Computed values

Compound, Space group, Case, Theory, Remark, Result
Al4Pd5Y, "P4/mmm, #123", +1.5% [100] uniaxial strain, PBEsol, -, volume per atom 15.3 Å^3/atom
In4NP2Sb, "P3m1, #156", "P3m1 ordering, 30% unlike pairs", LDA, doubtful: it includes the strain energy of another functional's geometry, formation enthalpy -0.01 eV atom⁻¹
Sc4Zr2Al2SiC, I4/mmm, -1.2% uniaxial strain along [100], LDA, -, "near-Fermi-level density of states (DOS, window half-width ≈ 0.2 eV) 0.479 states/eV per atom"
Ni8Pd2CoMn, "P-1, #2", biaxially strained by +2.4% in the (001) plane, PET-OMat-S (machine-learned potential), -, volume per atom 12.2 Å^3/atom
Zn3Pt2Nd, "P6/mmm, #191", -, PBEsol, -, maximum site-projected spin moment 3.047 Bohr magnetons
ReMnSr2O6, "Fm-3m, #225", -, CHGNet 0.3.0 (machine-learned potential), -, volume per atom 13.4 Å^3/atom
Pd3Zn, Cmmm, on the lattice of Pd3Au, LDA, -, "near-Fermi-level density of states (DOS, window half-width ≈ 0.2 eV) 0.920 states/eV per atom; mean Fermi speed 3.714 10⁵ m/s"
AgNi4Sn, F-43m, -, r2SCAN, -, Poisson's ratio ν_H in the Hill approximation 0.382; longitudinal sound velocity v_l (polycrystalline) 4.738 km s⁻¹; transverse acoustic velocity v_T in polycrystalline form 2.071 km s⁻¹; Debye characteristic temperature from elastic data 295.1 K
Ga6As3P2Sb, "Cm, #8", -, LC-ωPBE, -, calculated lowest direct bandgap 5.343 eV; median optical transition energy 8.639 eV
AuCuCs4As2, "C2/m, #12", -, r2SCAN, -, average electron effective mass 0.42 m_e
Ge3Si6C5, "R3m, #160", external pressure of 2 GPa, r2SCAN+rVV10, -, "near-Fermi-level density of states (DOS, window half-width ≈ 0.4 eV) 0.230 states/eV per atom"
CuAl2-type dichromium boride, -, "uniaxial [001] strain of +2%, laterally clamped", PBEsol, -, R at 589 nm 59.30 %; refractive index n (λ = 589 nm) 3.707; optical constant k at λ = 589 nm 3.779; refractive index n (λ = 193 nm) 1.328; optical constant k at λ = 193 nm 2.350
Al4Cu2Ir, "Cmmm, #65", -, HSEsol, -, bulk elastic modulus 151 GPa
MnCu2Cl4, "I-4, #82", -, TASK, -, average electron effective mass 0.43 m_e
barium oxide, "P63mc, #186", -, LDA, doubtful: the cell is unstable against strain in DFT, c11 80.10 GPa; c12 94.04 GPa; c13 25.37 GPa; c33 81.48 GPa; c44 19.21 GPa
CoFeTaTi, "F-43m, #216", -, EAM (force field), -, longitudinal sound velocity v_l (polycrystalline) 4.636 km s⁻¹; transverse acoustic velocity v_T in polycrystalline form 2.074 km s⁻¹; Debye characteristic temperature from elastic data 289.7 K